Compound  System  Functional  Greatest force pulling the Cl back [eV/Å]  Rise of the Cl at the greatest force [Å]  Angle of its flight from the normal (as the Cl comes clear) [degrees]  Kinetic energy of its lateral motion (as the Cl comes clear) [eV]  Kinetic energy of the slab (as the Cl comes clear) [eV]  Largest displacement in the slab (as the Cl comes clear) [Å]
H-terminated Si(110) (one H per surface Si) after addition of 2.4 HCl per nm²  recoil ejection of Cl from the surface, kick along the outward normal to the Cl atom, which has 1 Cl-Si bond to the surface and lies 1.01 Å below the highest atom, 1.25 nm² cell at 0 K, one trajectory after a recoil of 9.322 eV  r²SCAN molecular dynamics  2.37  2.05  38  0.72  1.34  1.99